We ran B3LYP-D4/C-PCM with no outer waters on [MoO2(C4H5O6)(OH)(H2O)](aq) (distorted octahedral, singlet, ligand bound by 1 alcohol OH and 1 carboxyl O, protonated at alcohol O, carboxyl O and coordinated alcohol O; ligand, in any protonation state: L-tartrate) and found that its O–H distance for the bond involving the most positive hydrogen atom is 0.971 Å, its vibrational ZPE is 391.2 kJ mol⁻¹ and its CN(Mo) is 6.
We ran B3LYP-D4/C-PCM with no outer waters on the [SiO(C2H5O2)(OH)2]⁻ anion in water (tetrahedral, singlet, ligand bound by 1 alcohol O, protonated at alcohol O; ligand, in any protonation state: ethylene glycol) and found that its O–H distance for the bond involving the most positive hydrogen atom is 0.968 Å, its vibrational ZPE is 282.2 kJ mol⁻¹ and its CN(Si) is 4.
When Sn(C3H4N2)(OH)(H2O)⁺ (aq) (distorted trigonal pyramidal, singlet, ligand bound by 1 ring N, protonated at ring N; ligand, in any protonation state: imidazole) is calculated with B3LYP-D4/C-PCM with no outer waters, the O–H distance for the bond involving the most positive hydrogen atom is 0.973 Å, the vibrational ZPE is 288.8 kJ mol⁻¹ and the CN(Sn) is 3.
We ran B3LYP-D4/C-PCM with no outer waters on [Sn(C2H3N3)(H2O)3]²⁺(aq) (distorted seesaw, singlet, ligand bound by 1 ring N, protonated at ring N; ligand, in any protonation state: 1,2,4-triazole) and found that its O–H distance for the bond involving the most positive hydrogen atom is 0.974 Å, its vibrational ZPE is 353.8 kJ mol⁻¹ and its CN(Sn) is 4.
We ran B3LYP-D4/C-PCM with no outer waters on [Ni(C2H3O2)(OH)(H2O)4](aq) (octahedral, triplet, ligand bound by 1 carboxyl O; ligand, in any protonation state: acetate) and found that its O–H distance for the bond involving the most positive hydrogen atom is 0.971 Å, its vibrational ZPE is 423.5 kJ mol⁻¹ and its CN(Ni) is 6.
When GaCl(OH)(H2O)4⁺ (aq) (octahedral, singlet) is calculated with B3LYP-D4/C-PCM with no outer waters, the O–H distance for the bond involving the most positive hydrogen atom is 0.973 Å, the vibrational ZPE is 298.6 kJ mol⁻¹ and the CN(Ga) is 6.
We ran B3LYP-D4/C-PCM with no outer waters on [GaCl3(H2O)](aq) (tetrahedral, singlet) and found that its O–H distance for the bond involving the most positive hydrogen atom is 0.976 Å, its vibrational ZPE is 75.3 kJ mol⁻¹ and its CN(Ga) is 4.
We ran B3LYP-D4/C-PCM with no outer waters on [In(C2H4NO2)(H2O)4]²⁺(aq) (octahedral, singlet, ligand bound by 1 amine N and 1 carboxyl O; ligand, in any protonation state: glycinate) and found that its O–H distance for the bond involving the most positive hydrogen atom is 0.974 Å, its vibrational ZPE is 443.0 kJ mol⁻¹ and its CN(In) is 6.
When [Cu(C5HF6O2)(H2O)2](aq) (distorted tetrahedral, singlet, ligand bound by 2 carbonyl O; ligand, in any protonation state: hexafluoroacetylacetonate) is calculated with B3LYP-D4/C-PCM with no outer waters, the O–H distance for the bond involving the most positive hydrogen atom is 0.971 Å, the vibrational ZPE is 294.4 kJ mol⁻¹ and the CN(Cu) is 4.
We ran B3LYP-D4/C-PCM with no outer waters on the Co(C2O4)2(H2O)2²⁻ ion in water solution (octahedral, quartet, ligand bound by 4 carboxyl O; ligand, in any protonation state: oxalate) and found that its O–H distance for the bond involving the most positive hydrogen atom is 0.971 Å, its vibrational ZPE is 263.0 kJ mol⁻¹ and its CN(Co) is 6.
We ran B3LYP-D4/C-PCM with no outer waters on aqueous [Cd(NO3)(H2O)5]⁺ (distorted pentagonal bipyramidal, singlet, ligand bound by 2 O; ligand, in any protonation state: nitrate) and found that its O–H distance for the bond involving the most positive hydrogen atom is 0.972 Å, its vibrational ZPE is 355.2 kJ mol⁻¹ and its CN(Cd) is 7.
We ran B3LYP-D4/C-PCM with no outer waters on the Ge(C2O4)(OH)4²⁻ ion in water solution (octahedral, singlet, ligand bound by 2 carboxyl O; ligand, in any protonation state: oxalate) and found that its O–H distance for the bond involving the most positive hydrogen atom is 0.968 Å, its vibrational ZPE is 209.9 kJ mol⁻¹ and its CN(Ge) is 6.